Compound  Symmetry  Theory  Calculated band gap [eV]
RuPdSb  F-43m, #216  optB88-vdW  0.00